{"formula": "MgCl2(10-14)", "case": "ligand transfer Cl* + SiI(CH3)3 → I* + SiCl(CH3)3, which hands I to a top Mg atom (originally bonded to 5 Cl), 1.56 nm² surface cell", "xc": "r2SCAN+rVV10", "r(I-Mg) at the TS, bond formed [Å]": 2.75, "r(Si-Cl) at the TS, bond formed [Å]": 2.58, "Si-I separation at the saddle point (bond broken in the reaction) [Å]": 3.19, "Cl-Mg separation at the saddle point (bond broken in the reaction) [Å]": 2.59, "lower bound for the TS imaginary mode (magnitude) [1/cm]": 116}